| crystal | system | theory | remark | trap energy ET − EV for the +2/+1 transition, with respect to the a-In3GaZn2O8 valence band [eV] | trap energy ET − EV for the +2/0 transition, with respect to the a-In3GaZn2O8 valence band [eV] |
|---|---|---|---|---|---|
| O vacancy near the amorphous Al2O3/amorphous In3GaZn2O8 interface | 5.2 Å into the amorphous Al2O3 from interface 2, at a site bonded to 3 Al | TASK | one site in one model; one charge is only metastable; the defect moves or rebonds away from this site; a lower structure may be missing; the same calculation in HSE06 missed its lab check | 4.73 | 3.64 |